DFT results

crystal	symmetry	functional	remark	result
Ca$_2$Mn$_3$As$_2$O$_2$	I$\bar{4}$m2, no. 119	PBEsol+U+SOC	-	average DOS within approximately ±0.2 eV of the Fermi level 0.180 states/eV per atom; largest local spin magnetic moment μ$_{spin}$ 4.442 μB; maximum on-site orbital magnetic moment (absolute value) 0.014 μB
MgNi$_2$Ga	P4/mmm, no. 123	HISS	doubtful: it relaxed to a cell whose proportions differ from the given one's by over 8%	average volume per atom 12.4 Å³/atom